Crystal; Case; Theory; Remark; EA [eV]
GaTe; 2D form, uniaxially strained by +0.75% along a shortest lattice vector; DFT-PBEsol; -; 3.87
Cd2ZnCl6; sheet, +3.6% biaxial strain in its plane; r2SCAN+D3(BJ); -; 3.39
BiSb₃S₆; 2D form; hybrid DFT (HSE06); doubtful; 3.66
In₃GaSe₃S; 2D form, isotropic in-plane strain of -0.75%; hybrid DFT (HSE06); doubtful; 4.09
BiSbSeTe₂; 2D form, uniaxially strained by -1.5% along a shortest lattice vector; DFT (r2SCAN); -; 4.21
GeP; 2D form, isotropic in-plane strain of +0.5%; DFT (LDA); -; 4.32
Zr₂S₂SeTe; 2D form, isotropic in-plane strain of +3%; BLYP; doubtful; 4.67
MoSe2; sheet, +1% biaxial strain in its plane; DFT-PBE; -; 4.01
ScAlO₃; 2D form; DFT-PBEsol; doubtful; 5.71
GeS; 2D form; HSEsol; -; 3.09
WSeTe; 2D form, keeping the TiSeTe lattice; DFT-PBE; -; 4.30
Mo₂SSe₃; 2D form; DFT (r2SCAN); doubtful; 3.97
BiSbSTe₂; 2D form; DFT-PBE; doubtful; 4.29
ZrSSe; sheet, -1.5% biaxial strain in its plane; optB88-vdW; doubtful; 5.43
ScTeCl; 2D form, isotropic in-plane strain of +2%; DFT-PBEsol; doubtful; 3.78
NiI₂; 2D form; PW91+U; -; 4.40
HfSTe; 2D form, isotropic in-plane strain of +2.4%; DFT-PBEsol; -; 4.62
WMoSe₄; 2D form, isotropic in-plane strain of -0.5%; PBE+SOC; -; 3.64
Sb4S3Te3; sheet, +0.5% biaxial strain in its plane; PBE+D3(BJ); doubtful; 5.06
Bi₂Te₃; 2D form; DFT-PBE; -; 4.51
GeSe; 2D form, keeping the GeS lattice; HSE06@PBE; -; 3.24
MgSn₂O₃; 2D form, ε = +4% along the shortest lattice translation, zero transverse strain; DFT-PBE; -; 2.43
AlB3N2P2; sheet, -3% biaxial strain in its plane; DFT-PBE; doubtful; 3.73
Mo₂SeS₃; 2D form, uniaxially strained by -2.4% along a shortest lattice vector; HSE06@PBE; doubtful; 3.32
AgBiCl₄; 2D form, ε = +4% along the shortest lattice translation, zero transverse strain; HSE06@PBE; -; 4.52
PbO; 2D form; DFT-PBEsol; -; 2.51
MgSn₅O₆; 2D form; DFT-PBEsol; doubtful; 2.33
HfZr₃S₈; 2D form; AM05; -; 5.27
InGaSe₃; 2D form, +2% in-plane uniaxial strain perpendicular to the shortest lattice vector, other dimensions fixed; DFT (LDA); doubtful; 6.18
SnSe₂; 2D form; hybrid DFT (HSE06); -; 4.99
GaS; sheet, +2.4% biaxial strain in its plane; DFT (LDA); -; 3.85
Ge₂SeTe; 2D form, isotropic in-plane strain of +1%; DFT (LDA); -; 3.92